First-principles data

β-CsSnBr$_{3}$, tin-119 Mössbauer spectra | r2SCAN+rVV10 | Sn Mössbauer isomer shift with respect to CaSnO$_{3}$ or SnO$_{2}$ 4.04 mm/s | electric quadrupole splitting at the tin nucleus -0.01 mm/s | V$_{zz}$ at the Sn nucleus 0.153 ×10²¹ V/m² | quadrupole asymmetry parameter for tin 0.00